Compound & Symmetry & System & Theory & Calculated band gap [eV] & measured \\
\hline
Cu3 Ti1 & Fm3̄m & - & N12-SX & 0.00 & - \\
Al1 As1 In3 P3 & R3m & - & HSE06 & 1.70 & - \\
AuAs & Cmcm & - & BEEF-vdW & 0.00 & - \\
ZrSn2SSe5 & P3m1 & - & HSE06 & 0.96 & - \\
Au1 Sb1 Sn1 & P3m1 & external pressure of 6 GPa & HSE12s & 0.00 & - \\
Bi2 O6 Sr1 & P3̄1m & - & HSE06 & 2.77 & optical gap 1.93 eV (diffuse reflectance) \\
Cs2 K2 Mg4 P3 Sb1 & I4mm & at the lattice parameters of Cs₂K₂Mg₄SbAs₃ & GW (G₀W₀@r2SCAN) & 2.10 & - \\
zinc-blende GaSb & - & strained +0.75% in shear between [110] and [001] & HSE06 & 0.74 & unstrained GaSb (F-43m): band gap 0.68 eV (300 K) \\
Pb6 Te7 Zn1 & I4/mmm & - & r2SCAN & 0.72 & - \\
S2 Sn1 Te2 Ti1 & C2 & - & B3LYP & 2.13 & - \\
La2PtO2 & I4/mmm & - & sX-LDA & 1.31 & - \\
Cu1 Si1 Sr1 & P6̄m2 & at the lattice parameters of SrGaSi & r2SCAN & 0.00 & - \\
Bi1 I2 P1 Te2 & Pm & - & B3PW91 & 1.53 & - \\
Cd2 S1 Se4 Zn3 & R3m & - & HISS & 2.25 & - \\
Mn1 Nb1 Pt2 & P4/mmm & - & LDA (VWN) & 0.00 & - \\
B1 Cl3 & P6₃/m & external pressure of 4 GPa & r2SCAN+D3(BJ) & 4.51 & - \\
Sn7Se2Te5 & C2/m & +3% shear strain between [100] and [010] & vdW-DF3-opt2 & 0.00 & - \\
Hg2 V1 & I4/mmm & - & HSEsol & 0.00 & - \\
Al2 As1 Sb1 & R3m & uniaxial strain ∥ [112̄0]: -1% & HSE06 & 1.11 & - \\
Sb2 V1 & I4/mcm & - & LDA & 0.00 & - \\
wurtzite CdSe & - & uniaxial strain ∥ [11̄00]: -1% & GW (G₀W₀@PBEsol) & 1.19 & unstrained CdSe (P63mc): band gap 1.8 eV (0 K) \\
Ge3 Nb1 Si1 Ti1 & C2 & - & HSE12+SOC & 0.00 & - \\
CuCd2GaSe4 & I-4 & -1.2% biaxial strain in the (110) plane & PBEsol+U & 0.44 & - \\
kesterite Ag₂ZnSnTe₄ & - & (001) in-plane biaxial strain of +2.25% & evGW0@r2SCAN & 0.77 & - \\
Ge1 Si1 & R3̄m & (112̄0) in-plane biaxial strain of +1% & mBJ & 0.84 & Si0.5Ge0.5 (alloy, amorphous): optical gap 1.43 eV (film, hydrogenated a-Si,Ge:H, about 50 at.% Ge, magnetron sputtered, Tauc plot) \\
LiGaO2 & I41/amd & - & HSE06 & 5.24 & LiGaO2 (orthorhombic, Pna21): band gap 5.6 eV \\
Ga1 In1 Lu2 N5 Sc1 & Imm2 & - & r2SCAN & 1.49 & - \\
Al1 Ba2 O6 Ta1 & Fm3̄m & external pressure of 4 GPa & DSH & 6.42 & - \\
Au1 S2 Y1 & R3̄m & - & EV93 & 2.21 & - \\
Ac1 Na1 Se1 Sr2 Te3 & Pm & - & HSE06 & 2.01 & - \\
Cd2 Mg1 N4 W1 & I4̄2m & at the lattice parameters of MgZn₂WN₄ & HSE06 & 3.14 & - \\
C2 Nb1 Ta1 & P6̄ & - & SCAN & 0.00 & - \\